NbCu₂KS₄ (Ama2) by DFT (PBE) => density 3.28 g/cm³, energy above competing phases -4 meV/atom, cohesive energy 4.26 eV/atom
Rb7K3Cl10 (Cm) by r2SCAN+rVV10 => density 2.36 g/cm³, energy above competing phases 63 meV/atom, cohesive energy 3.31 eV/atom
Mo₄GaSe₈ (F-43m) by r2SCAN meta-GGA => density 6.69 g/cm³, energy above competing phases 13 meV/atom, cohesive energy 4.21 eV/atom
CuCaSbF (P4/nmm) by r2SCAN meta-GGA => density 5.43 g/cm³, energy above competing phases 48 meV/atom, cohesive energy 4.19 eV/atom, states at Fermi level 0.19 per eV per atom
Mn₂CaF₆ (C2/c) by r2SCAN meta-GGA => density 4.03 g/cm³, energy above competing phases 34 meV/atom, cohesive energy 4.84 eV/atom
RuBa₃ON₄ (I4/mcm) by r2SCAN meta-GGA => density 5.98 g/cm³, energy above competing phases 26 meV/atom, cohesive energy 4.85 eV/atom
AuSrP (P6₃/mmc) by r2SCAN+rVV10 => density 7.67 g/cm³, energy above competing phases -111 meV/atom, cohesive energy 4.15 eV/atom, states at Fermi level 0.05 per eV per atom
Fe2Sc2Mo2O13 (P312) by r2SCAN meta-GGA => density 3.78 g/cm³, energy above competing phases 89 meV/atom, cohesive energy 5.74 eV/atom
NaMnCl3 (I-4) by r2SCAN+U => density 2.19 g/cm³, energy above competing phases 159 meV/atom [lab value: NaMnCl3 (ilmenite type, R-3): density 2.62 g/cm³ (293 K, immersion in toluene)]
MgLa₂Ag₂Te₅ (R3m) by r2SCAN+rVV10 => density 5.70 g/cm³, energy above competing phases 68 meV/atom, cohesive energy 4.04 eV/atom
ScFeO₃ (R3m) by r2SCAN+U => density 4.37 g/cm³, energy above competing phases 51 meV/atom
CsSb₂F₇ (C2/m) by r2SCAN meta-GGA => density 4.38 g/cm³, cohesive energy 3.80 eV/atom
TaCl4 (C2/m) by r2SCAN+rVV10 => density 4.43 g/cm³, energy above competing phases 2 meV/atom, cohesive energy 4.35 eV/atom [lab value: density 4.35 g/cm³ (monoclinic)]
Fe₂MnS₄ (Fd-3m) by r2SCAN+rVV10 => density 3.88 g/cm³, energy above competing phases 60 meV/atom, cohesive energy 4.32 eV/atom, states at Fermi level 0.12 per eV per atom
CaPdBN (P4/nmm) by r2SCAN meta-GGA => density 5.28 g/cm³, energy above competing phases 6 meV/atom, cohesive energy 5.33 eV/atom, states at Fermi level 0.09 per eV per atom
AlNaSe₂ (I4/mcm) by r2SCAN+rVV10 => density 3.82 g/cm³, energy above competing phases 11 meV/atom, cohesive energy 3.77 eV/atom